At the r2SCAN level, an S-decorated regular Si-Si bond near the SiO2/Si(001) interface (d_int = 0.2 Å (in a-SiO2, from interface #2)) (remark: one site in one model; shallow levels aren't counted; includes a wider rearrangement of the stack) shows a most stable charge state over the full Si bandgap of 0.00 e.
At the HSE06 level, an O vacancy near the interface of HfO2/SiO2 on Si(001) (model 2) (1.6 Å inside a-SiO2, from interface 3, the second interface of SiO2 with HfO2, site with 1 Hf + 2 Si neighbours) (remark: one site in one model; shallow levels aren't counted) shows a most stable charge state over the full Si bandgap of 0.00 e.